First-principles data

Crystal  Symmetry  Case  Theory  Result
Ta3FeN6  #206  -  r²SCAN+rVV10  theoretical bandgap energy 0.1 eV
MnCr2Ti3Ge3  #38  -  DFT (r2SCAN)  mass density 6.36 g/cm3; energy above the convex hull of competing phases 14 meV per atom; cohesive energy per atom 4.47 eV/atom; electronic density of states at the Fermi level N(EF) 0.42 per eV per atom
MnV5N3  Cm  double counting: following, bands: pbesol, kelvin: 600  PBEsol+DMFT at 600 K, paramagnetic  band gap of the paramagnetic state from DMFT 0.0 eV; long-time μ_loc (DMFT) 1.95 μ_B; instantaneous on-site magnetic moment m_inst (DMFT) 2.72 μ_B
FeTa2Te6  C2/m  -  r²SCAN+rVV10  mass density 8.07 g/cm3; energy above the convex hull of competing phases 16 meV per atom; cohesive energy per atom 4.38 eV/atom; electronic density of states at the Fermi level N(EF) 0.26 per eV per atom